When the aqueous oxidation of the Si-As bond of Si(OH)3-AsH2 (a cluster model of arsenic-doped silicon) by H2O2 (1 M etchant, +3 explicit H2O, multi-step oxidation) is calculated with ωB97M-V/C-PCM//B3LYP-D4 (remark: this method missed its lab check), the free energy of the pre-reaction complex with respect to the isolated reactants at 25 °C is 19.4 kJ/mol, the free energy of intermediate 1 (adduct) at 25 °C with respect to the separated reactants is 77.9 kJ/mol, the relative Gibbs energy of the adduct INT2 (25 °C, separated reactants as zero) is 58.8 kJ/mol, the Gibbs energy of the third transition state relative to the separated reactants (As-O forms, Si-As breaks, O-O breaks and H transfer, 25 °C) is 91.6 kJ/mol and the Gibbs free energy of the product complex relative to the separated reactants at 25 °C is -379.3 kJ/mol.

When the band of the antisymmetric deformation of CH3 bonded to O (6 modes per cell) at the reacting site after the step O-H* + Hf(OMe)4 → O-Hf(OMe)3* + MeOH on hydroxylated α-Al2O3(0001), with 15.3 bridging OH per nm² (1.4 nm² cell) is calculated with r2SCAN+rVV10 (remark: such values missed their lab check in r2SCAN+rVV10; the product may have lower forms), the ν̃_harm of the band's lowest-wavenumber component is 1482 cm-1 and the harmonic frequency ω of the band's highest-frequency mode is 1492 cm-1.

We ran transition-state theory with Eckart tunneling on ωB97M-V//ωB97X-D3(BJ) on the gas-phase reaction Si(OCH3)3(CH2CH2CH3) + SiF(OSiH3)3 → SiF(OCH3)2(CH2CH2CH3) + Si(OCH3)(OSiH3)3 (second reactant: a molecular model of a fluoride; surface modeled: silica) (remark: not checked against measurements; part of the path wasn't followed, so the barrier may be higher) and found that its log10 of the ratio of reaction rate to collision rate at 100 °C in the high-pressure limit is -16.6, its log10 of the ratio of reaction rate to collision rate at 200 °C in the high-pressure limit is -14.9, its log10 of the ratio of reaction rate to collision rate at 300 °C in the high-pressure limit is -13.7 and its log10 of the ratio of reaction rate to collision rate at 400 °C in the high-pressure limit is -12.8.

When HfCl4 adsorbed on a full inhibitor layer of trimethoxy(propyl)silane (bound by Si(nPr)(OMe)3 → SiC5H13O2* + CH3O*; 1.3 per nm²), less one molecule per cell, on clean C54-TiSi2(001) (slab cell with a surface area of 1.57 nm²) is calculated with r2SCAN+rVV10 (remark: not checked against measurements; the slab has a lower form), the energy change on adsorption of the intact molecule (negative if bound) is -3.91 eV.

We ran r2SCAN+rVV10 on hydroxylated monoclinic ZrO2(-111), with 4.5 bridging OH per nm², after replacing 4.5 OH per nm² by F (A = 1.33 nm² per surface cell) and found that its highest occupied energy level of the slab with respect to vacuum is -7.38 eV and its lowest unoccupied state of the slab, referenced to the vacuum level is -2.97 eV.

We ran PBEsol on polar orthorhombic (Pca21) Hf0.5Zr0.5O2 with Dy on 6.25% of the cation sites and compensating vacancies on 1.56% of the O sites (stress-free, one quasi-random Hf15Zr15Dy2O63 cell, single domain, axis 1 the long one and 3 along the polarization as counted from fluorite) (remark: not checked against measurements) and found that its piezoelectric charge coefficient (d33) is -2.3 pm/V, its piezoelectric charge coefficient (d31) is -1.6 pm/V, its piezoelectric charge coefficient (d32) is -2.7 pm/V, its piezoelectric charge coefficient (d15) is -2.5 pm/V, its piezoelectric charge coefficient (d24) is 8.6 pm/V and its clamped-film piezoelectric coefficient d33,f along c is -3.74 pm/V.

We ran LAK on r2SCAN geometries on an O atom (bonded to 1 In, 1 Ga and 2 Zn; 3.62 Å from the defect) at interstitial H (charge +1; as a hydroxyl; nearest metals Zn at 2.4 Å, Zn at 2.5 Å, In at 2.6 Å, In at 2.8 Å and Ga at 3.3 Å) in amorphous InGaZnO4 cooled from the melt at 3 K/ps (remark: such values missed their lab check; a learned potential made the glass) and found that its electric quadrupole coupling constant C_Q of the O-17 nucleus is 2.93 MHz.

We ran HSE06 (relaxed in HSE06) on interstitial H in amorphous In-Ga-O with an In/Ga atomic ratio of 1/2 (remark: a learned potential made the glass; not checked against measurements; the RPA puts such levels lower in energy) and found that its sample-to-sample standard deviation of the transition level ε(+1/-1) between the lowest-energy sites of the respective charge states, with only the hydride counted at q = -1 is 0.09 eV and its spread (σ) between samples of the ε(+1/-1) level, each charge at its own most stable site is 0.09 eV.

When a free-standing 1.78 nm thick (111) film of Ir (space group Fm-3m) (8 atomic layers, with 7.8 F atoms/nm² adsorbed in an ordered layer on the top face, 300 K, current along [10-1]) is calculated with r2SCAN (remark: not checked against measurements), the G_ball/W is 32.6 G₀/nm, the ballistic conductance per unit area is 1.42 ×10¹⁵ S/m², the Sharvin conductance per unit area relative to the bulk value is 0.709, the fraction of bulk conductivity at the same constant scattering time is 0.522 and the fraction of the adsorbate-free film's ballistic conductance along the same lattice direction is 0.818.

When the gas-phase reaction Y(nacnac)3 → Y(nacnac)2 + nacnac (nacnac: N,N'-dimethyl-2,4-pentanediiminato) is calculated with r2SCAN-D4//PBE0-D3(BJ) (remark: not checked against measurements; the functionals disagree widely), the bond dissociation energy at 298 K (as an enthalpy) is 415.0 kJ/mol.

We ran rev-vdW-DF2//r2SCAN+rVV10 on (cyclopentadienyl)tris(dimethylamido)zirconium adsorbed on a-Si3N4 slab terminated by NH2 (4.3 nm⁻²) and NH (4.3 nm⁻²) (slab cell with a surface area of 1.16 nm²) (remark: not checked against measurements; one patch of a glass that a learned potential made; the slab has a lower form) and found that its energy change on adsorption of the intact molecule (negative if bound) is -0.97 eV.

We ran transition-state theory on PBEsol on a single Ru adatom at a B step (with a triangular microfacet) of Ru(0001), with W in every third edge site (remark: the same calculation in r2SCAN+rVV10 missed its lab check on barriers; the added element's arrangement is assumed; the prefactor is assumed, and may be tenfold off) and found that its push-out rate per path for descending the step at 25 °C is 0.026 s⁻¹, its push-out rate per path for descending the step at 100 °C is 18 s⁻¹, its push-out rate per path for descending the step at 250 °C is 32000 s⁻¹ and its push-out rate per path for descending the step at 400 °C is 2e+06 s⁻¹.

When H2O adsorbed on a full inhibitor layer of (dimethylamino)trimethylsilane (bound by SiMe3(NMe2) → SiC5H14N* + ½ H2; 1.8 per nm²) on bare Pt(111) (1.67 nm² cell) is calculated with transition-state theory on r2SCAN+rVV10 (remark: this method missed its lab check on layers' densities and losses), the Arrhenius activation energy of molecular desorption at 250 °C is 0.33 eV, the log10 of the prefactor of molecular desorption in s⁻¹ at 250 °C is 14.9, the common logarithm of k_des in s⁻¹ for the molecularly adsorbed species leaving intact at 150 °C is 11.0, the common logarithm of k_des in s⁻¹ for the molecularly adsorbed species leaving intact at 250 °C is 11.8, the common logarithm of k_des in s⁻¹ for the molecularly adsorbed species leaving intact at 350 °C is 12.3 and the common logarithm of k_des in s⁻¹ for the molecularly adsorbed species leaving intact at 450 °C is 12.6.

We ran scalar-relativistic ωB97M-V on the isolated neutral Be–Mo diatomic system (lowest potential curve found, separated-atom asymptote set to zero) (remark: not checked against measurements) and found that its interaction energy at a separation of 1.4 Å is 6.018 eV, its interaction energy at a separation of 1.5 Å is 4.099 eV, its interaction energy at a separation of 1.6 Å is 2.812 eV, its interaction energy at a separation of 1.8 Å is 1.062 eV, its interaction energy at a separation of 2 Å is 0.151 eV and its interaction energy at a separation of 2.2 Å is -0.413 eV.

When a surface Ti atom (bonded to 5 N, and to N of the adsorbate; 0.1 Å below the adsorbate-free surface's top heavy atom) beside intact adsorbed NMe3 on pristine TiN(100) (surface coverage 0.86 nm⁻²) is calculated with PBEsol ΔSCF on r2SCAN+rVV10 geometries (remark: its lab check passed, but had no case like this; its calibration, in a metal, may not carry over), the binding energy E_b of the titanium 2p3/2 level with respect to the Fermi energy after calibration to one experimental line is 454.90 eV.

We ran PBE0-D4//rev-vdW-DF2 on the reaction Os3(CO)12(cr) = Os3(CO)12(g) (crystalline molecular solid, P21/c symmetry, primitive-cell Z = 4) (remark: the same calculation in rev-vdW-DF2 missed its lab check on differences between like compounds) and found that its sublimation energy excluding zero-point and thermal contributions is 128.8 kJ/mol, its enthalpy of sublimation at 298 K is 123.1 kJ/mol and its change in D4 dispersion energy on sublimation (static, gas minus crystal) is 148.2 kJ/mol.